Q: What does r2SCAN+U+rVV10 give for monoclinic V$_{3}$SBr$_{7}$ [Cm]?
A: The electrons per atom (filled shells, V 3d) is 3.5, the band centre from the valence band top (filled shells, V 3d) is -1.88 eV, the electrons per atom (filled shells, S 3p) is 4.6, the band centre from the valence band top (filled shells, S 3p) is -2.31 eV, the electrons per atom (filled shells, Br 4p) is 5.4 and the band centre from the valence band top (filled shells, Br 4p) is -2.58 eV.

Task: estimate the r2SCAN result for orthorhombic MgGa$_{4}$S$_{7}$ [Pmn2$_{1}$].
Answer: energy above hull 79 meV/atom, cohesive energy 3.70 eV/atom and density 3.07 g/cm³